pristine TiN(100), surface Ti atom (bonded to 5 N, and to C of the adsorbate; 0.1 Å above the adsorbate-free surface's top heavy atom; one of 2 alike) beside the adsorbed product of the step InMe2* → InMe* + Me* (earlier: InMe3 dissociates at its bond to Me), adsorbate coverage of 0.86 per nm² by r2SCAN ΔSCF on r2SCAN+rVV10 geometries (remark: its lab check passed, but had no case like this; the program warned about the relaxation's electronic state; the product may have lower forms) => core-level Ti 2p3/2 binding-energy shift (relative to the substrate's own line) 0.44 eV, initial-state part of the Ti 2p3/2 shift (relative to the substrate's own line) 0.40 eV, final-state (screening) part of the Ti 2p3/2 shift (relative to the substrate's own line) 0.04 eV
hydroxylated anatase TiO2(001) at a terminal OH coverage of 4.7 nm⁻², surface Ti atom (bonded to 6 O; 1.5 Å below the adsorbate-free surface's top heavy atom) beside intact adsorbed MoO2Cl2, adsorbate coverage of 0.78 per nm² by r2SCAN ΔSCF on r2SCAN+rVV10 geometries (remark: its lab check passed, but had no case like this; the real surface's full reconstruction is left out; less sure for a transition metal in a compound) => core-level Ti 2p3/2 binding-energy shift (relative to the substrate's own line) -0.14 eV, initial-state part of the Ti 2p3/2 shift (relative to the substrate's own line) -0.41 eV, final-state (screening) part of the Ti 2p3/2 shift (relative to the substrate's own line) 0.27 eV